Calculated properties

HSE06 on r2SCAN geometries gives Zn2SnO4 (P4122) with 6.25% Ti substitution for Zn (1.5×10²¹ cm⁻³) (periodic array of neutral dopants, site beside 6 O, at the undoped r2SCAN lattice, site symmetry 2, no spin-orbit coupling) (remark: not checked against measurements) a Ti d-band center (minority spin, in the conduction band) relative to the valence band maximum of 6.26 eV, a bottom of the minority-spin Ti d level in the conduction band above the valence band edge of 6.15 eV, a top of the minority-spin Ti d-derived conduction-band states, measured from the valence band maximum of 6.45 eV, an occupancy of the minority-spin Ti d resonance in the conduction band of 0.0 % and a Ti weight of the minority-spin Ti d level in the CB of 71 %.